Crystal; Space group; experimental value; Method; Formation energy [eV atom⁻¹]
Ba6V3SbO16; R3m; -; DFT-r2SCAN; -2.9
Cs2HfW2TeO12; C2/m; -; DFT-HSE06; -2.2
Y₂MgHfTe₆; P3̄1m, no. 162; -; r²SCAN+rVV10; -1.3
ScMn₆Sn₇; R3m, no. 160; -; DFT-r2SCAN; -0.1
Sr₂La₂Cu₂CoO₁₀; I4/mmm, no. 139; -; DFT-r2SCAN; -2.3
Cu₄Ga₃IrTe₈; P4̄, no. 81; -; DFT-r2SCAN; -0.2
KNbN₂; P3₁21, no. 152; -; DFT-r2SCAN; -0.9
Sc₂NiGe₆; C2/m, no. 12; -; BEEF-vdW; -0.4
Os₃As₂S₄; P2₁, no. 4; -; DFT-r2SCAN; -0.4
SiTe₂; P6₃mc, no. 186; -; r²SCAN+rVV10; 0.0
MnAl; I4₁/amd, no. 141; MnAl (phase not stated): formation enthalpy -43.4 kJ/mol; DFT-r2SCAN; -0.3
FeGa; C2/m, no. 12; -; DFT-r2SCAN; 0.0
InBN2; I-42d; -; DFT-r2SCAN; -0.4
Cs₂Cd₃S₄; C222, no. 21; -; DFT-r2SCAN; -1.0
Y₃InN; Pm3̄m, no. 221; -; DFT-r2SCAN; -1.2
MoAg₅₅Al₈; P4/mmm, no. 123; -; DFT-r2SCAN; 0.0
FeZr₄Ru₃Te₄; Pm, no. 6; -; r²SCAN+rVV10; -0.5
AlGeTaO₆; Pbcn, no. 60; -; DFT-r2SCAN; -2.7
RbTi₂N₃; P3̄m1, no. 164; -; DFT-r2SCAN; -1.3
Hf₄Pd₇Zn₄; P4̄3m, no. 215; -; DFT-r2SCAN; -0.6
Ga₂ZrO₅; Cmcm, no. 63; -; DFT-r2SCAN; -2.6
PaO(BO₃); C2/m, no. 12; -; r²SCAN+rVV10; -3.2
Lu₆Ta₃C₈; P3̄1m, no. 162; -; DFT-r2SCAN; -0.6
Ca3Cd7(OH)10Cl10; P3m1; -; HSE06+D3; -1.6